[LAK] δ-NbH2, geometry optimized at the r²SCAN level: G/A (ballistic) across (001) = 0.958 ×10¹⁵ S/m², G/A (ballistic) across (110) = 0.922 ×10¹⁵ S/m², G/A (ballistic) across (111) = 0.912 ×10¹⁵ S/m²
[BEEF-vdW + harmonic transition-state theory on rescaled rev-vdW-DF2 geometries and vibrations] O migration (inward) at Al3Ta(110) (Al termination), 1.4 O/nm², most stable surface site → most stable subsurface site within the top 2.15 Å (remark: not checked against measurements): log10 k (k in s⁻¹) at 200 °C = -16.2, log10 k (k in s⁻¹) at 300 °C = -11.1, log10 k (k in s⁻¹) at 400 °C = -7.5
[harmonic transition-state theory on RPBE//rev-vdW-DF2] cyclo[CCCH2CH2CH(O)CCHCH2](ads) → CCHCH2CCCH2CH2CHO(ads) on Ir(211): log10 of the forward rate coefficient in s⁻¹ at 200 °C = 4.9, log10 of the forward rate coefficient in s⁻¹ at 300 °C = 6.5, log10 of the forward rate coefficient in s⁻¹ at 400 °C = 7.6, log10(k_−1/s⁻¹), reverse step, T = 300 °C = -1.4
[RPBE ΔSCF on r2SCAN+rVV10 geometries] clean RuAl(110) surface, surface Ru atom (bonded to H, 6 Al and 4 Ru; level with the adsorbate-free surface's top heavy atom) beside reacted SiH2 (split into SiH (on Ru) and H (on Ru)), coverage = 1.00/nm2 (remark: its lab check passed, but had no case like this; its calibration, in a metal, may not carry over; other products may be lower): E_B(Ru 3d5/2) (E_F = 0, calibrated to one experimental line) = 278.64 eV
[r2SCAN on r2SCAN+rVV10 geometries] amorphous SiOCN (hydrogen content 11 at.%, cell composition Si40O40N18C10H14), one Ar atom (remark: not checked against measurements; the glass is a bond-switching model): median over 5 cells of the minimum solution energy (relative to the free gas, negative if bound) = -0.09 eV
[one-shot HSE06 on r2SCAN+rVV10 orbitals and geometries] isolated slab of 3 cation layers cleaved from bulk brookite TiO2 parallel to (010), clean slab, indexed to a 9.2 × 5.4 × 5.1 Å bulk cell (remark: not checked against measurements; one-shot gaps come out too wide in this compound; the k-mesh can miss a band edge): E_vac − E_CBM averaged over both faces = 3.43 eV, calculated VBM–CBM gap (counting any surface states) = 5.11 eV
[r2SCAN] non-crystalline Ga2O3, O atom (bonded to 4 Ga; 3.14 Å from the defect) at an O vacancy holding one H (charge +1; as H on metal; the missing O was bonded to 3 Ga; nearest metals Ga at 1.9 Å, Ga at 2.2 Å, Ga at 2.3 Å, Ga at 3.3 Å and Ga at 3.7 Å) (remark: such values missed their lab check; a learned potential made the glass): ¹⁷O quadrupolar coupling constant C_Q = 2.31 MHz, η_Q = 0.64
[harmonic transition-state theory on r2SCAN+rVV10//rev-vdW-DF2] reaction CuO(cod)* → Cu(cod)* + O* on Cu(111), cod: 1,5-cyclooctadiene (remark: the same calculation in rev-vdW-DF2 missed its lab check on barriers; the saddle has no imaginary mode on a rigid slab): log10 of the forward rate coefficient in s⁻¹ at 200 °C = 11.3, log10 of the forward rate coefficient in s⁻¹ at 300 °C = 11.4, log10 of the forward rate coefficient in s⁻¹ at 400 °C = 11.5, log10(k_rev/s⁻¹) at 300 °C, per site at unit coverages = 12.9
[HSE06//r2SCAN+rVV10] α-cristobalite SiO2(101) with 4.9 single silanols per nm², after replacing 2.5 OH per nm² by Cl, reaction OH(surface) + 1/2 Cl2(g) → Cl(surface) + 1/2 O2(g) + 1/2 H2(g), 1.63 nm² cell (remark: not checked against measurements): cumulative average reaction energy up to this coverage, starting from zero = 1.82 eV
[r2SCAN-D4//ωB97X-D3(BJ)] the gas-phase dissociation SiH2=NH → SiH2N + H, parent molecule: silanimine (remark: not checked against measurements): BDE(0 K) = 4.46 eV
[HSE06 (relaxed in HSE06) + transition-state theory with r2SCAN prefactors] interstitial H in amorphous In-Ga oxide (In:Ga = 1:1), 180-atom sample no. 1 (remark: a learned potential made the glass; the activation energy is too high, to judge by measurements; the highest saddle's energy is only estimated): activation energy for defect diffusion (charge +1, 100–400 °C) = 1.43 eV, log10 of the pre-exponential factor of the diffusion coefficient in cm²/s, q = +1, from 100 to 400 °C = -1.3
[scalar-relativistic r2SCAN] isolated neutral Mn–Xe diatomic system, unrestricted formalism, lowest electronic state obtained: ⟨S^2⟩ at 0.7 Å separation = 0.75, ⟨S^2⟩ at 0.8 Å separation = 0.76, ⟨S^2⟩ at 0.9 Å separation = 0.76, ⟨S^2⟩ at 1 Å separation = 0.75, ⟨S^2⟩ at 1.1 Å separation = 0.78, ⟨S^2⟩ at 1.2 Å separation = 3.76
[harmonic transition-state theory on RPBE//rev-vdW-DF2] reaction Ni(cyclo[C(CHCH3)CHCHCHCH])* → Ni* + cyclo[C(CHCH3)CHCHCHCH]* on Ni-terminated δ-Ni2Si(100) (axes b < a < c): log10 of the forward rate coefficient in s⁻¹ at 200 °C = 3.8, log10 of the forward rate coefficient in s⁻¹ at 300 °C = 5.4, log10 of the forward rate coefficient in s⁻¹ at 400 °C = 6.6, log10(k_rev/s⁻¹) at 300 °C, per site at unit coverages = 9.1
[HSE06 (relaxed in HSE06) + transition-state theory with r2SCAN prefactors] oxygen vacancy in amorphous In–Ga–O (In:Ga = 3:1), mean across samples (remark: a learned potential made the glass; not checked against measurements): log₁₀(D / cm² s⁻¹) at 100 °C for E_F = E_CBM, including trapping at q = 0 = -20.6, log₁₀(D / cm² s⁻¹) at 200 °C for E_F = E_CBM, including trapping at q = 0 = -16.5, log₁₀(D / cm² s⁻¹) at 300 °C for E_F = E_CBM, including trapping at q = 0 = -13.8, log₁₀(D / cm² s⁻¹) at 400 °C for E_F = E_CBM, including trapping at q = 0 = -12.0
[rev-vdW-DF2//r2SCAN+rVV10] clean (111) facet of Pt, reaction Hf(NMe2)4 → C8H23HfN4* + H* (by C-H scission; Hf(NMe2)4 = tetrakis(dimethylamido)hafnium) at a full inhibitor layer of 3-hexyne (bound by hexyne → C6H9* + ½ H2; 3.0 per nm²), slab cell with a surface area of 1.67 nm² (remark: not checked against measurements): ΔE‡ relative to the separated reactants = 0.83 eV, reaction barrier from the adsorbed state = 1.48 eV, inhibitor-induced shift in transition-state energy (inhibited minus uninhibited surface, each at its best site) = 3.59 eV
[PBE0-D3(BJ)] gas-phase reaction GaHF2 → GaHF + F: reactant Ga-F distance to the leaving group = 1.732 Å, cumulative Wiberg-Mayer bond order of the leaving ligand to the remaining fragment = 0.72, relaxed stretching force constant of the bond being broken = 433 N/m, Bader charge of the leaving ligand in the reactant = -0.72 e, electronic dissociation energy to frozen fragments = 531 kJ mol⁻¹
[RPBE-D3//r2SCAN+rVV10] Si2Cl6 adsorbed on bare Ge(100), with buckled dimers (p(2×2)), coverage 0.78 per nm², intact (remark: the same calculation in r2SCAN+rVV10 missed its lab check; at best metastable, as a reacted form is lower in r2SCAN+rVV10): energy of adsorption, negative when adsorption is favorable = -0.40 eV
[PBE0-D3(BJ)//ωB97X-D3(BJ)] reaction CF3CHFCF3(g) + e⁻ → CF3CHF(g) + CF3⁻(g), parent molecule: 1,1,1,2,3,3,3-heptafluoropropane (remark: not checked against measurements): reaction threshold energy from thermochemistry at 0 K = 2.23 eV
[PBE0-D3(BJ)//ωB97X-D3(BJ)] CFBrI⁺ + H + 2e⁻ channel in electron ionization of gaseous CHFBrI: reaction threshold energy from thermochemistry at 0 K = 11.72 eV
[scalar-relativistic CCSD(T)] an isolated pair of neutral H and Ti atoms, lowest electronic state found, relative to the separate atoms (remark: not checked against measurements): interaction energy ΔE_int at 0.05 Å = 4497.4 eV, interaction energy ΔE_int at 0.07 Å = 2869.7 eV, interaction energy ΔE_int at 0.1 Å = 1712.5 eV, interaction energy ΔE_int at 0.125 Å = 1214.0 eV, interaction energy ΔE_int at 0.15 Å = 907.2 eV, interaction energy ΔE_int at 0.2 Å = 560.9 eV
[HSE06] HfZrO4 [Pc], F_{O}-H_{i}, polar orthorhombic phase, Hf and Zr in alternate (001) planes, charge -1, spin 1/2, on the O site with 1 Hf and 2 Zr at a mean 2.11 Å, about C1 symmetry, nucleus: F with 2 Hf at 2.08 to 2.68 Å, 1 H at 2.10 Å, 2 Zr at 2.15 to 2.50 Å and 1 O at 2.38 Å, part of the defect, 2.15 Å from the atom with the most spin (remark: this charge is never the stable one; in a test radical the isotropic part was over 25% off the all-electron value): ¹⁹F isotropic hfc constant = 31.7 MHz, axial component b of the fluorine-19 hyperfine interaction (A∥ = a_iso + 2b) = 22.5 MHz
[r2SCAN] amorphous mixed oxide of indium, gallium and zinc in the atomic proportions 3:1:2, H atom (neighbours In at 1.78 Å (which has 5 O), Zn at 1.82 Å (4 O); nearest O at 2.46 and 2.46 Å) at interstitial H (charge -1; as H on metal; nearest metals In at 1.8 Å, Zn at 1.8 Å, In at 2.8 Å, Zn at 2.8 Å and Zn at 3.0 Å) (remark: such values missed their lab check, which had only other elements; a learned potential made the glass; usually not the lowest form at this charge; includes a lasting rearrangement of the glass): nuclear quadrupole coupling constant C_Q of ²H = 0.061 MHz, η_Q = 0.22
[HSE06 on r2SCAN geometries] ZnTe [F-43m], (111) CTB, rotational twin, under 2% in-plane biaxial compression, one boundary per 36 Å (remark: not checked against measurements): calculated bandgap of the fault-free crystal = 2.285 eV
[B2GP-PLYP-D3(BJ)//ωB97X-D3(BJ)] gas-phase ion-pair formation e⁻ + GaH2(OEt) → GaH2⁻ + OEt⁺ (rearranged) + e⁻ (remark: not checked against measurements): reaction threshold energy from thermochemistry at 0 K = 9.30 eV